Calculated properties

According to the free ion's multiplets, Ba2EuTaO6 [I4/m] has a free f ion's effective moment at 300 K of 3.1 μB. At the the free ion's multiplets level, NpOs2 [Fd-3m] shows a free f ion's effective moment at 300 K of 3.8 μB. According to the free ion's multiplets, YbP2O4Cl [Imma] has a free f ion's effective moment at 300 K of 4.5 μB. According to the free ion's multiplets, Cu₂EuGe₂ [I4/mmm, no. 139] has a free f ion's effective moment at 300 K of 7.9 μB. At the the free ion's multiplets level, Pb₂SmTl [I4/mmm, no. 139] shows a free f ion's effective moment at 300 K of 1.6 μB. According to the free ion's multiplets, EuLaO₂Se [I4mm, no. 107] has a free f ion's effective moment at 300 K of 3.1 μB. At the the free ion's multiplets level, EuI₂LaO₂ [Pmma, no. 51] shows a free f ion's effective moment at 300 K of 3.1 μB. According to the free ion's multiplets, C₂CoYb [Amm2, no. 38] has a free f ion's effective moment at 300 K of 4.5 μB.